crystal, system, method, remark, solute–vacancy binding energy for an adjacent Hf vacancy (positive = attraction) [eV], relative activation energy for vacancy hopping vs Hf (barrier difference less binding) [eV]
Bi on Hf's site in amorphous Hf41Si11N48, mean over sites, PBEsol on r2SCAN geometries, not checked against measurements; a learned potential made the glass; only 2 sites gave a value; sites were chosen for an easy hop of the host's atom, -0.16, -0.72